Cs8Ta6O19 in I4/m, (101) surface; r2SCAN; surface energy: 0.26 J m-2
GaAgSiS$_{4}$ in I$\bar{4}$, (301) facet; r2SCAN; surface energy: 0.51 J m-2